DFT results

[DFT (LDA)] Fe1 Pd3(11-20) surface (No. 166), thickness t = 4.1 Å: work function = 4.78 eV
[PBEsol+DMFT] Co5 Ni1 Se8 (No. 119): maximum PM-phase persistent d-shell moment = 0.505 μB, largest instantaneous d-shell moment m_inst = 1.574 μB
[r2SCAN+D3(BJ)] Nb2 S5 Se1 W1 (No. 8): DOS within ~0.2 eV of EF = 0.604 states/eV per atom
[DFT-PBEsol] Mg2Zn3SSe4 (R3m), (11-20) surface, 8.0 Å film: ionization potential = 5.93 eV
[DFT-PBEsol] YRh2B2C, (100) film, about 8 Å thick, with Ir for the outermost Rh: average nearest-neighbor distance = 1.882 Å, vertical distance between the top and bottom atoms = 5.703 Å, minimum distance d_min from a substitution site to any atom in the rest of the slab = 2.131 Å
[DFT (r2SCAN)] ordered CaPd2Sn0.5Si1.5 (No. 115), Ge replacing Si (Ge_{Si}) (5-fold site), 1 in every 12 substituted: DOS within ~0.4 eV of EF = 0.442 states/eV per atom
[PET-OMat-S (machine-learned potential)] Cd5PbS6 (C2/m): B0 = 61 GPa
[HISS] Ag2 In1 Mg2 (No. 127) (remark: doubtful): DOS within ~0.2 eV of EF = 0.198 states/eV per atom
[HSEsol+SOC] HfTiNbN3 (P3m1), (11-20) surface, 6.2 Å film: work function = 3.22 eV
[DFT (r2SCAN)] Co1 Mo1 Ru1 Si3 (No. 160), vanadium replacing Mo (4-fold site), 1 in every 6 substituted: ΔE_sub = -0.64 eV
[DFT (r2SCAN)] Ca2Pd3Ga (R-3m), Ta substituting for Ca, 6.25% Ta: unit-cell parameter a = 5.603 Å, unit-cell edge length c = 12.29 Å, mean dopant–neighbour distance over the 16 closest atoms = 3.147 Å, relative change in volume per atom = -0.956 %
[hybrid DFT (HSE06)] Ag1 Ga2 La8 (No. 2), neutral La vacancy defect (Vac_{La}) (8-fold site), 33-atom supercell: DOS within ~0.4 eV of EF = 0.867 states/eV per atom